First-principles data

SevenNet-0 (machine-learned potential) run on rock-salt gadolinium monosulfide, under biaxial strain of -3% in the (112̄0) plane finished: strain energy Es = 17.20 meV/atom, direction-averaged in-plane stress σip (positive for tension) = -4.383 GPa
Stillinger-Weber (force field) run on zinc-blende ZnS [F-43m], -1.2% biaxial strain in the (001) plane finished: strain energy Es = 1.702 meV/atom, direction-averaged in-plane stress σip (positive for tension) = -1.217 GPa
DFT-PBEsol run on trigonal ordered CdSe₀.₅Te₀.₅ [No. 156], under biaxial strain of -0.8% in the (0001) plane finished: strain energy Es = 1.090 meV/atom, direction-averaged in-plane stress σip (positive for tension) = -0.632 GPa
DFT (r2SCAN) run on tetragonal calcium titanium trioxide [No. 140], under biaxial strain of +2.4% in the (001) plane finished: strain energy Es = 12.10 meV/atom, direction-averaged in-plane stress σip (positive for tension) = 7.311 GPa
DFT (r2SCAN) run on cubic ordered Mg₀.₇₅Cd₀.₂₅O [No. 221], under biaxial strain of +1% in the (001) plane finished: strain energy Es = 1.658 meV/atom, direction-averaged in-plane stress σip (positive for tension) = 2.772 GPa
DFT-PBEsol run on Ge3Si3N8 [R3], -1.2% uniaxial strain along [0001] finished: strain energy Es = 2.023 meV/atom, uniaxial normal stress (compression negative) = -5.094 GPa
DFT-PBEsol run on CdGa2GeN4 [I-4], -0.75% biaxial strain in the (001) plane finished: strain energy Es = 1.014 meV/atom, direction-averaged in-plane stress σip (positive for tension) = -1.723 GPa
SevenNet-0+D3(BJ) (machine-learned potential) run on monoclinic Hf₂Li₆O₇ [No. 15], uniaxial ε_[100] = +2.4%, ε⊥ = 0 finished: strain energy Es = 3.864 meV/atom, uniaxial normal stress (compression negative) = 4.951 GPa
PET-MAD-S 1.6 (machine-learned potential) run on HfZr4NbN6 [Cm], +3% biaxial strain in the (001) plane, other dimensions held finished: strain energy Es = 33.57 meV/atom, direction-averaged in-plane stress σip (positive for tension) = 14.14 GPa
PET-MAD-S 1.6 (machine-learned potential) run on cubic Y₃SiN₄Br [No. 215], shear strain of +4.5% between the [110] and [001] directions finished: strain energy Es = 5.200 meV/atom, shearing stress = 2.233 GPa
DFT-PBE run on corundum-type gallium sesquioxide, under biaxial strain of -0.5% in the (112̄0) plane finished: strain energy Es = 0.634 meV/atom, direction-averaged in-plane stress σip (positive for tension) = -1.744 GPa
PBE+D3 run on trigonal Sn₄SSe₅Te₂ [No. 156], under biaxial strain of +3% in the (0001) plane (remark: doubtful) finished: strain energy Es = 11.14 meV/atom
rigid-ion Morse (force field) run on tetragonal rutile tin(IV) oxide, under biaxial strain of +1.5% in the (001) plane finished: strain energy Es = 6.686 meV/atom, direction-averaged in-plane stress σip (positive for tension) = 5.821 GPa
CHGNet 0.3.0+D3(BJ) (machine-learned potential) run on monoclinic hafnium trisulphide [No. 11], -1% [001] uniaxial strain finished: strain energy Es = 0.293 meV/atom, uniaxial normal stress (compression negative) = -0.245 GPa
DFT (LDA) run on trigonal Si₃H [No. 164], (0001) plane strained biaxially by +2%, remaining dimensions unchanged finished: strain energy Es = 8.649 meV/atom, direction-averaged in-plane stress σip (positive for tension) = 3.872 GPa
PET-OMAD-S (machine-learned potential) run on monoclinic Al₄CdO₇ [No. 15], uniaxial ε_[100] = +2.4%, ε⊥ = 0 finished: strain energy Es = 3.978 meV/atom, uniaxial normal stress (compression negative) = 4.288 GPa